Simulation summary

Task: estimate the HSE06@PBE result for Te replacing S (TeS) in wurtzite cadmium sulfide (space group P6_3mc, No. 186) (site fraction 1/24).
Answer: computed widest DOS gap near the Fermi level EF 2.063 eV and computed energy of the lowest unoccupied state relative to the highest occupied state 2.063 eV
Measurements on undoped CdS (greenockite, P63mc) find a band gap of 2.4 eV.

Q: What does PBE0@PBE give for a neutral Si-site vacancy (VSi) (site 1 of 2) in GeSi3O8 (space group C2, No. 5) (24 atoms/cell) (remark: doubtful)?
A: The computed widest DOS gap near the Fermi level EF is 3.186 eV.

Q: What does TPSS give for Hf3ZrO8 (space group I-42m, No. 121)?
A: The computed widest DOS gap near the Fermi level EF is 4.591 eV and the computed energy of the lowest unoccupied state relative to the highest occupied state is 4.591 eV.

Task: estimate the PBE result for P substituting for Si (next to 1 Ge and 3 Si) in Ge2Si3 (space group Cm) (1 in 18).
Answer: computed widest DOS gap near the Fermi level EF 0.330 eV and computed energy of the lowest unoccupied state relative to the highest occupied state 0.000 eV